Calculations on a neutral Te vacancy in Pt2Se3Te in P2/m (24-atom cell, from the pure elements) with rVV10 yield a formation energy of 1.72 eV.
Calculations on a neutral missing O atom (site 2 of 2) in YScO₃ in R3 (30-atom cell, from the pure elements) with r2SCAN yield a formation energy of 6.99 eV.
Calculations on neutral Mo on the Se site (next to 2 Mo and 1 W) in a sheet of WMoVSe₆ (27-atom cell, from the pure elements) with PBEsol yield a formation energy of 3.98 eV.
With HSE06, we obtain for neutral H at an interstitial site in ScCu₃Ga₂ in P6₃/mmc (36-atom cell, from the pure elements) (remark: doubtful: it includes the strain energy of another functional's geometry) a formation energy of -0.18 eV.
Calculations on a neutral Zn vacancy in VPd9Zn2 in P4/mmm (48-atom cell, from the pure elements) with r²SCAN+SOC (remark: doubtful: it includes the strain energy of another functional's geometry) yield a formation energy of 2.58 eV.
With PET-OMat-S (machine-learned potential), we obtain for a neutral missing Zn atom (5-fold site) in La₃ScZn₄ in P4/mmm (32-atom cell, from the pure elements) a formation energy of 1.37 eV.
With HSE06, we obtain for a neutral Ni-on-Cu antisite (next to 12 Cu, 1 La and 1 Ni) in LaNiCu11 in P-1 (26-atom cell, from the pure elements) (remark: doubtful: it includes the strain energy of another functional's geometry) a formation energy of 0.15 eV.
Calculations on a neutral Sr vacancy in Sr2CaAg2Al7 in C2/m (36-atom cell, from the pure elements) with vdW-DF-cx (remark: doubtful: it includes the strain energy of another functional's geometry) yield a formation energy of 2.46 eV.
Calculations on a neutral missing Sb atom (site 2 of 3) in Ba₂Sn₂Sb₃ in P-1 (28-atom cell, from the pure elements) with r2SCAN (remark: doubtful: it relaxed to a cell whose proportions differ from the given one's by over 8%) yield a formation energy of 0.87 eV.
With r²SCAN+D3(BJ), we obtain for a neutral missing Cu atom in CaCu₄Si₃ in P4/mmm (32-atom cell, from the pure elements) a formation energy of 1.45 eV.
Calculations on neutral Ir on the In site in ZrIr₂In in P4/mmm (32-atom cell, from the pure elements) with PBEsol yield a formation energy of -1.17 eV.
Calculations on neutral Ga on the Sc site in LaScNi₂Ga₂ in P-3m1 (24-atom cell, from the pure elements) with r²SCAN+rVV10+SOC yield a formation energy of 0.99 eV.